Computed values

1. diamond (C), substitutional Sn complexed with substitutional Mg (Sn_{C}–Mg_{C}), charge +2, spin 1, about C3v symmetry, nucleus: C with 4 C at 1.51 to 1.56 Å, 1.51 Å from the atom with the most spin, mean of 6 alike: HSE06 (remark: probably depends on the cell's size) isotropic ¹³C hyperfine coupling a -4.13 MHz, axial ¹³C hyperfine coupling b (A∥ = a + 2b) 1.15 MHz, net spin on the atom (in its Voronoi cell) 0.011 electrons, net s spin on the atom (in its PAW sphere) -0.001 electrons, net p spin on the atom (in its PAW sphere) 0.007 electrons
2. 4H-SiC, F interstitial defect complexed with substitutional Sc on the Si site (Fᵢ–Sc_{Si}), 4H polytype, charge +1, spin 1/2, on the quasi-cubic site of Si, about Cs symmetry, nucleus: C with 3 Si at 1.82 to 1.85 Å and 1 Sc at 2.06 Å, 3.69 Å from the atom with the most spin, mean of 2 alike: HSE06 isotropic ¹³C hyperfine coupling a 2.30 MHz, axial ¹³C hyperfine coupling b (A∥ = a + 2b) 3.26 MHz, net spin on the atom (in its Voronoi cell) 0.029 electrons, net p spin on the atom (in its PAW sphere) 0.017 electrons